First-principles data

| formula | space group | functional | theoretical bandgap energy [eV] |
|---|---|---|---|
| Au2HgSSe | No. 8 | HSE06 hybrid DFT | 0.95 |
| AgAl3S5 | No. 1 | DD-r2SCANH with spin-orbit coupling | 4.49 |
| AsCa6Sn2 | No. 189 | HSE06 hybrid DFT | 0.00 |
| KLaTe4 | No. 125 | HSE06 hybrid DFT | 0.99 |